Simulation summary

PBEsol on HSE06 geometries run on monoclinic hafnium(IV) oxide [P2₁/c, #14], complex formed by an yttrium-for-hafnium substitution and an indium-for-hafnium substitution, charge -1, spin 1/2, about C1 symmetry, nucleus: Y with 7 O at 2.17 to 2.34 Å, part of the defect, 4.3 Å from the atom with the most spin (remark: this charge is never the stable one) finished: N↑ − N↓ in the atom's Voronoi cell = 0.002 electrons
HSE06 run on β-carborundum, gold-for-silicon substitution, 3C polytype, charge +1, spin 1, about C1 symmetry, nucleus: Si with 4 C at 1.87 to 1.88 Å, 1.87 Å from the atom with the most spin (remark: the ground state is unsure) finished: N↑ − N↓ in the atom's Voronoi cell = 0.007 electrons, s-projected spin magnetization within the atom's PAW sphere = -0.002 electrons, p-orbital spin population in the atom's PAW sphere = -0.005 electrons, d-projected spin magnetization within the atom's PAW sphere = 0.008 electrons